Calculated properties

alpha-quartz SiO2 (space group P3221), Pb on Si's site, charge +1, spin 1/2, about C1 symmetry by DD-PBE0 on HSE06 geometries (remark: HSE06, which gave the structure, may spread the hole too far) -> spin population summed over all O atoms 1.02 electrons, spin population summed over all Pb atoms -0.01 electrons, spin population summed over all Si atoms -0.01 electrons
monoclinic ZrO2 (space group P21/c), vacancy of Zr, charge -3, spin 1/2, about C1 symmetry by DD-PBE0 on HSE06 geometries (remark: this charge is never the stable one) -> spin population summed over all O atoms 1.02 electrons, spin population summed over all Zr atoms -0.02 electrons